We ran r²SCAN+rVV10 on BiHgSbS4 (Cm) and found that its formation energy per atom is -0.30 eV/atom.